## Si4CGe3 (Amm2), neutral C vacancy, 32-atom cell, from the pure elements
DFT (PBE) results
formation energy: 0.4 eV